Computed values

K2CdO(O2) (Cc); r2SCAN+rVV10; density: 3.77 g/cm³; energy above competing phases: 106 meV/atom; cohesive energy: 3.10 eV/atom
Sr3TaO5 (Immm); r2SCAN; density: 6.17 g/cm³; energy above competing phases: 127 meV/atom; cohesive energy: 6.05 eV/atom; states at Fermi level: 0.21 per eV per atom
Sn2Si (P63/mcm); r2SCAN; density: 4.98 g/cm³; energy above competing phases: 90 meV/atom; cohesive energy: 3.64 eV/atom
Mn3FeIr2 (Amm2); r2SCAN (remark: the magnetic order is undecided); lead of parallel spins over the best other order: -300 meV per magnetic atom
VAu5BeSb3 (Cm); r2SCAN+rVV10; density: 11.90 g/cm³; energy above competing phases: 52 meV/atom; cohesive energy: 3.69 eV/atom; states at Fermi level: 0.33 per eV per atom
YCo (I41/amd); r2SCAN; formation energy: -0.08 eV/atom
Mn5SiO12 (C2/m); r2SCAN+U; bulk modulus: 258 GPa
Mn2CuAl3 (C2/m), double counting: fixed, bands: r2scan, kelvin: 600; r2SCAN+DMFT at 600 K with a fixed double counting; magnetic ions' share of the states at the poorer edge of the gap by DMFT, taken as 0 if there is no gap or a wide band sets it: 0.00 %
TcAs4(11-1) surface (C2/c); r2SCAN (remark: may be polar); surface energy: 0.95 J/m2
Zr2Rh3Si4 (Cmce); r2SCAN; formation energy: -1.00 eV/atom
LaAl4 (I4/mmm); r2SCAN; volume: 21.2 Å³/atom
K2TiAs2 (Ibam); r2SCAN; computed band gap: 0.56 eV
GeNb2O5 (P-1); r2SCAN; volume: 14.6 Å³/atom
Y2O3 (R-3c), treated as non-magnetic; r2SCAN; computed band gap: 5.06 eV [experiment: Y2O3 (Ia-3): band gap = 5.6 eV (approximate)]
Cu2VO5 (P-1), treated as non-magnetic; r2SCAN; formation energy: -1.44 eV/atom
Ti4Fe3RuRh3Sn4 (P-43m); r2SCAN; volume: 15.9 Å³/atom